Formula  Symmetry  Case  Method  Remark  Result
Au3Cu2Ge  P4/mmm  -  DFT-PBEsol  -  lowest optical phonon frequency at Γ (imaginary shown as negative) 51.56 cm⁻¹
InGa₃Te₃Se  P3m1, No. 156  substitutional mercury impurity at the gallium site (HgGa) (site 1 of 3), 1 in 12  LAK  doubtful: it includes the strain energy of another functional's geometry  substitutional energy 1.7 eV
Ru₂NiCu₅ (112̄0) surface  P3m1, No. 156  5.1 Å film  DFT-PBEsol  -  electronic DOS in a window of about ±0.2 eV centered on the Fermi energy 1.023 states/eV per atom
InCuFe₂Se₄  I4̄2m, No. 121  substitutional cadmium impurity at the indium site (CdIn), 1 in 4  DFT-r2SCAN  doubtful  M_tot per cell 0.002 μB; maximum atom-resolved spin moment 3.360 μB
YCu₂Sb₂S₂O₄  I4/mmm, No. 139  neutral antimony antisite on the copper site (SbCu), 44-atom cell  HSE06+D3(BJ)  -  electronic DOS in a window of about ±0.4 eV centered on the Fermi energy 0.163 states/eV per atom
Zr₄C₂SbS  P6̄m2, No. 187  neutral sulfur monovacancy (VS), 32-atom cell, from the pure elements  r²SCAN+SOC  -  defect formation energy 4.6 eV
Ti6C2N  P42/mnm  (100) surface, 9.9 Å film  DFT (LDA)  doubtful: it includes the strain energy of another functional's geometry  surface energy 3.2 J/m2
Ru₃Rh₄Co₇  P3m1, No. 156  -  optB88-vdW  doubtful: it includes the strain energy of another functional's geometry  ΔE_f 0.1 eV/atom
FeSb2O6  P42/mnm  -  HISS  -  maximum atom-resolved spin moment 3.602 μB
CaScHf₂N₄  Imma, No. 74  neutral hafnium antisite on the scandium site (HfSc), 32-atom cell  r²SCAN+SOC  -  electronic DOS in a window of about ±0.4 eV centered on the Fermi energy 0.183 states/eV per atom
In₃BiSe  P2₁/m, No. 11  -  DFT-r2SCAN  doubtful: it includes the strain energy of another functional's geometry  ΔE_f -0.2 eV/atom
CuMn₂Se₄  I4₁/amd, No. 141  substitutional cobalt impurity at the manganese site (CoMn), 1 in 8  DFT-r2SCAN  -  cell parameter a 7.340 angstrom; c 10.40 angstrom; average bond length at the dopant site (6 nearest neighbors) 2.423 angstrom; relative variation of the volume per atom -1.922 %